Simulation summary

* W at the Σ3 (112) symmetric tilt boundary with a [1-10] tilt axis in fcc copper, solute coverage of 1.6 nm⁻²: RPBE (remark: the same calculation in r2SCAN missed its lab check) segregation energy from its most stable site in bulk Cu (negative if bound) (most stable site) -0.15 eV